According to r2SCAN+rVV10, Al_3/GaN(10-10) (clean surface) (lowest-energy non-flat-lying structure) has a shortest Al-Al distance within the cluster of 2.62 Å, a shortest distance to a surface N atom of 1.90 Å, a net Bader charge on the cluster of 1.79 e, a net Hirshfeld spin moment on the cluster of 0.6 μB and an adhesion energy against the free cluster frozen in this shape (positive if bound) of 5.27 eV.
At the r2SCAN+rVV10 level, Al_4 cluster on Si(111):H with each top-layer Si atom bonded to one H (lowest-energy non-flat-lying structure) (remark: the heaped form may be barely stable, or a saddle) shows a shortest Al-Al distance within the cluster of 2.54 Å, a shortest distance to a surface H atom of 1.72 Å, a net Hirshfeld spin moment on the cluster of 0.0 μB and an adhesion energy against the free cluster frozen in this shape (positive if bound) of 0.72 eV.